Computed values

FePdCo2 (space group P4/mmm); revTPSS; computed band gap: 0.00 eV
SiO2 (space group C2); HSE06@PBE; computed band gap: 7.47 eV [observed: SiO2 (phase not stated): band gap 9.0 eV (indirect)]